Calculated properties

r²SCAN+rVV10 gives RuO4 on unpassivated In0.5Ga0.5As(110) (molecular adsorbate, areal density 0.69 nm⁻²) (remark: the alloy is an ordered stand-in; a bond of the surface opens) a length of the shortest adsorbate-to-surface Ru-As bond of 2.43 Å, a length of the shortest adsorbate-to-surface O-In bond of 2.14 Å, a length of the shortest adsorbate-to-surface O-Ga bond of 1.96 Å, a length of the shortest adsorbate-to-surface O-As bond of 1.90 Å and a largest Δd(Ru-O) on adsorption of 0.260 Å.